When In(Ge) (site 6 of 8) in Ge8SiSn5 (Imm2) (1-in-16 replacement) is calculated with r2SCAN+SOC, the density of states within about 0.4 eV of the Fermi level is 0.110 states/eV per atom.